{"formula": "Si: silicon with 2 Pd and 1 H added, in charge state −1, structure 30e00f", "xc": "PBEsol", "energy from the start [eV]": 0.19}